Calculated properties

formula	symmetry	method	result
intermetallic Mg8IrAg2	#12	r²SCAN	orbital-resolved DOS at E_F for Ir 5d (eV⁻¹ per Ir atom) 0.44; orbital-resolved DOS at E_F for Ag 4d (eV⁻¹ per Ag atom) 0.022
Pt5Al2Si	Pbam	r²SCAN	orbital-resolved DOS at E_F for Pt 5d (eV⁻¹ per Pt atom) 0.32; orbital-resolved DOS at E_F for Al 3p (eV⁻¹ per Al atom) 0.30; orbital-resolved DOS at E_F for Si 3p (eV⁻¹ per Si atom) 0.18
intermetallic Mg2Au4Al3	#64	r²SCAN	orbital-resolved DOS at E_F for Au 5d (eV⁻¹ per Au atom) 0.071; orbital-resolved DOS at E_F for Al 3p (eV⁻¹ per Al atom) 0.39
intermetallic Mg4AgZn	#97	r²SCAN	orbital-resolved DOS at E_F for Ag 4d (eV⁻¹ per Ag atom) 0.029; orbital-resolved DOS at E_F for Zn 3d (eV⁻¹ per Zn atom) 0.005
LaAuGe	P63mc	r²SCAN	orbital-resolved DOS at E_F for La 5d (eV⁻¹ per La atom) 0.35; orbital-resolved DOS at E_F for La 4f (eV⁻¹ per La atom) 0.029; orbital-resolved DOS at E_F for Au 5d (eV⁻¹ per Au atom) 0.021; orbital-resolved DOS at E_F for Ge 4s (eV⁻¹ per Ge atom) 0.005; orbital-resolved DOS at E_F for Ge 4p (eV⁻¹ per Ge atom) 0.087
Nb4ZnGeC2	P-6m2	r²SCAN	orbital-resolved DOS at E_F for Nb 4d (eV⁻¹ per Nb atom) 0.71; orbital-resolved DOS at E_F for Zn 3d (eV⁻¹ per Zn atom) 0.020; orbital-resolved DOS at E_F for Ge 4s (eV⁻¹ per Ge atom) 0.006; orbital-resolved DOS at E_F for Ge 4p (eV⁻¹ per Ge atom) 0.42; orbital-resolved DOS at E_F for C 2p (eV⁻¹ per C atom) 0.046
Sc2CoSi2 (scandium cobalt silicide)	#55	r²SCAN	orbital-resolved DOS at E_F for Sc 3d (eV⁻¹ per Sc atom) 0.68; orbital-resolved DOS at E_F for Co 3d (eV⁻¹ per Co atom) 0.59; orbital-resolved DOS at E_F for Si 3p (eV⁻¹ per Si atom) 0.12
intermetallic Ba2Rh2Sn3	#12	r²SCAN	orbital-resolved DOS at E_F for Ba 5d (eV⁻¹ per Ba atom) 0.34; orbital-resolved DOS at E_F for Rh 4d (eV⁻¹ per Rh atom) 0.51; orbital-resolved DOS at E_F for Sn 5s (eV⁻¹ per Sn atom) 0.034; orbital-resolved DOS at E_F for Sn 5p (eV⁻¹ per Sn atom) 0.33
intermetallic Y2Ir3Al	#166	r²SCAN	orbital-resolved DOS at E_F for Y 4d (eV⁻¹ per Y atom) 0.39; orbital-resolved DOS at E_F for Ir 5d (eV⁻¹ per Ir atom) 0.41; orbital-resolved DOS at E_F for Al 3p (eV⁻¹ per Al atom) 0.24
intermetallic CoNi2Pt	#25	r²SCAN	orbital-resolved DOS at E_F for Co 3d (eV⁻¹ per Co atom) 1.04; orbital-resolved DOS at E_F for Ni 3d (eV⁻¹ per Ni atom) 1.16; orbital-resolved DOS at E_F for Pt 5d (eV⁻¹ per Pt atom) 0.41
intermetallic TiIrPdCu	#216	r²SCAN	orbital-resolved DOS at E_F for Ti 3d (eV⁻¹ per Ti atom) 0.40; orbital-resolved DOS at E_F for Ir 5d (eV⁻¹ per Ir atom) 0.14; orbital-resolved DOS at E_F for Pd 4d (eV⁻¹ per Pd atom) 0.16; orbital-resolved DOS at E_F for Cu 3d (eV⁻¹ per Cu atom) 0.062
intermetallic SrAu2In3	#12	r²SCAN	orbital-resolved DOS at E_F for Sr 4d (eV⁻¹ per Sr atom) 0.38; orbital-resolved DOS at E_F for Au 5d (eV⁻¹ per Au atom) 0.076; orbital-resolved DOS at E_F for In 5s (eV⁻¹ per In atom) 0.072; orbital-resolved DOS at E_F for In 5p (eV⁻¹ per In atom) 0.38
Ra2YCo3O7 (radium yttrium cobalt oxide)	#10	r2SCAN+U	orbital-resolved DOS at E_F for Ra 6d (eV⁻¹ per Ra atom) 0.003; orbital-resolved DOS at E_F for Y 4d (eV⁻¹ per Y atom) 0.006; orbital-resolved DOS at E_F for Co 3d (eV⁻¹ per Co atom) 0.094; orbital-resolved DOS at E_F for O 2p (eV⁻¹ per O atom) 0.077
SrCuAgSb2 (strontium copper silver antimonide)	#119	r2SCAN+rVV10	orbital-resolved DOS at E_F for Sr 4d (eV⁻¹ per Sr atom) 0.34; orbital-resolved DOS at E_F for Cu 3d (eV⁻¹ per Cu atom) 0.095; orbital-resolved DOS at E_F for Ag 4d (eV⁻¹ per Ag atom) 0.064; orbital-resolved DOS at E_F for Sb 5s (eV⁻¹ per Sb atom) 0.069; orbital-resolved DOS at E_F for Sb 5p (eV⁻¹ per Sb atom) 0.52
Sc4Os7Ge6	Im-3m	r²SCAN	orbital-resolved DOS at E_F for Sc 3d (eV⁻¹ per Sc atom) 0.48; orbital-resolved DOS at E_F for Os 5d (eV⁻¹ per Os atom) 1.32; orbital-resolved DOS at E_F for Ge 4s (eV⁻¹ per Ge atom) 0.019; orbital-resolved DOS at E_F for Ge 4p (eV⁻¹ per Ge atom) 0.39
AgZn6Al2	C2/m	r²SCAN	orbital-resolved DOS at E_F for Ag 4d (eV⁻¹ per Ag atom) 0.041; orbital-resolved DOS at E_F for Zn 3d (eV⁻¹ per Zn atom) 0.006; orbital-resolved DOS at E_F for Al 3p (eV⁻¹ per Al atom) 0.33